Computed values

tetragonal GeO2, vanadium-for-germanium substitution, q = -1, S = 1, near-D2h (mmm) point group by HSE => total spin population on the Ge atoms 0.04 electrons, total spin population on the O atoms 0.14 electrons, total spin population on the V atoms 1.82 electrons